Simulation summary

* AlMnTe₄ (No. 10), isolated sheet, number of layers: 1: mBEEF (remark: doubtful) D(E) averaged from about 0.2 eV below to about 0.2 eV above EF 0.356 states/eV per atom
* Ba4ZnO (Cmcm), (100) surface, 10.2 Å film: DFT (PBEsol) D(E) averaged from about 0.2 eV below to about 0.2 eV above EF 0.916 states/eV per atom
* Al₃AuLa₃Si₂ (No. 189): mBEEF D(E) averaged from about 0.2 eV below to about 0.2 eV above EF 0.443 states/eV per atom
* CoSn₄ (No. 68), (110)-oriented surface, 8.2 Å thick film: HSE06 hybrid DFT D(E) averaged from about 0.2 eV below to about 0.2 eV above EF 0.412 states/eV per atom
* Ni₂Si₂Y₃ (No. 71), (100)-oriented surface, 6.0 Å thick film: DFT (PBEsol) D(E) averaged from about 0.2 eV below to about 0.2 eV above EF 0.877 states/eV per atom
* NiTa₈ (No. 139): r2SCAN+rVV10 D(E) averaged from about 0.2 eV below to about 0.2 eV above EF 0.796 states/eV per atom
* NiRuSi₃W (No. 160), (11-20)-oriented surface, 3.9 Å thick film: r2SCAN meta-GGA D(E) averaged from about 0.2 eV below to about 0.2 eV above EF 0.617 states/eV per atom
* Au₄PtSc₅ (No. 123), (110)-oriented surface, 7.1 Å thick film: r2SCAN+SOC (remark: doubtful) D(E) averaged from about 0.2 eV below to about 0.2 eV above EF 0.796 states/eV per atom
* Mo3IrPt2 (P2/m), (001) surface, 13.3 Å film: DFT (PBEsol) D(E) averaged from about 0.2 eV below to about 0.2 eV above EF 0.731 states/eV per atom
* Ag4Al3 (Cm): HISS D(E) averaged from about 0.2 eV below to about 0.2 eV above EF 0.255 states/eV per atom
* AuBaMg (No. 189): r2SCAN meta-GGA D(E) averaged from about 0.2 eV below to about 0.2 eV above EF 0.733 states/eV per atom
* Hf2Ta2NbC5 (I4/mmm), (110) surface, 9.0 Å film: HISS D(E) averaged from about 0.2 eV below to about 0.2 eV above EF 0.158 states/eV per atom